Computed values

According to DFT (r2SCAN), Pd$_{2}$TaAl in P4/mmm, #123 has a N_4d(E$_{F}$) of Pd in states/(eV·Pd atom) of 0.30, a N_5d(E$_{F}$) of Ta in states/(eV·Ta atom) of 1.01 and a N_3p(E$_{F}$) of Al in states/(eV·Al atom) of 0.31. According to DFT (r2SCAN), Ba$_{2}$Ag$_{15}$Ga$_{2}$ in R-3m, #166 has a N_5d(E$_{F}$) of Ba in states/(eV·Ba atom) of 0.73, a N_4d(E$_{F}$) of Ag in states/(eV·Ag atom) of 0.052, a N_4s(E$_{F}$) of Ga in states/(eV·Ga atom) of 0.065 and a N_4p(E$_{F}$) of Ga in states/(eV·Ga atom) of 0.77. At the DFT (r2SCAN) level, YRuSb$_{2}$ in P4/nmm, #129 shows a N_4d(E$_{F}$) of Y in states/(eV·Y atom) of 0.36, a N_4d(E$_{F}$) of Ru in states/(eV·Ru atom) of 0.37, a N_5s(E$_{F}$) of Sb in states/(eV·Sb atom) of 0.020 and a N_5p(E$_{F}$) of Sb in states/(eV·Sb atom) of 0.21. According to DFT (r2SCAN), Ca$_{2}$MnRh$_{4}$P$_{3}$ in P-4m2, #115 has a N_3d(E$_{F}$) of Ca in states/(eV·Ca atom) of 0.24, a N_3d(E$_{F}$) of Mn in states/(eV·Mn atom) of 0.23, a N_4d(E$_{F}$) of Rh in states/(eV·Rh atom) of 0.35 and a N_3p(E$_{F}$) of P in states/(eV·P atom) of 0.34.